Calculated properties

- wurtzite InSb in P63mc, (10-10) surface, 8.0 Å film: r²SCAN electron affinity χ 3.9 eV [experimental value: InSb (zincblende, F-43m): electron affinity 4.6 eV (300 K)]